compound  system  functional  remark  nearest-neighbour W_ads–Si_surf distance [Å]  shortest bond from adsorbate W to surface W [Å]  nearest-neighbour O_ads–Si_surf distance [Å]  d_max(W-O) within the adsorbate [Å]
WO2 adsorbed on Si-terminated tetragonal WSi2(112) precovered with 12.9 O per nm²  1.24 nm² cell  rev-vdW-DF2  the surface itself rearranges; the layer rearranges into a higher form than its reference, and a lower one may exist; may include a further rebuilding of the surface  2.43  3.25  1.68  1.89